First-principles data

PBEsol gives trigonal HgCdSe₂ in P3m1, trigonal a lowest optical phonon at the zone centre (negative if imaginary) of 24.60 cm⁻¹.

PET-MAD-S 1.6 (machine-learned potential) gives InGa3P4 in Cm (+2.4% biaxial strain in the (100) plane) an energy relative to the unstrained cell of 12.27 meV/atom and a mean in-plane stress, positive in tension of 3.718 GPa.

PBEsol gives an isolated sheet of BiSb₃S₆ an ionization potential of 5.85 eV.

PET-OMat-S (machine-learned potential) gives rhombohedral Nb₂Ta₂ZrN₅ in R-3m, rhombohedral a lowest optical phonon at the zone centre (negative if imaginary) of 67.94 cm⁻¹.